formula  system  functional  remark  binding energy to a neighbouring Zr vacancy (positive if they attract) [eV]  barrier to hop into a neighbouring Zr vacancy [eV]  activation energy of the vacancy hop relative to Zr's own (barrier difference less binding) [eV]
Ti_Zr substitutional defect in amorphous ZrB2  averaged over sites  PBEsol on r²SCAN geometries  not checked against measurements; a learned potential made the glass; sites were chosen for an easy hop of the host's atom  -0.11  1.45  0.16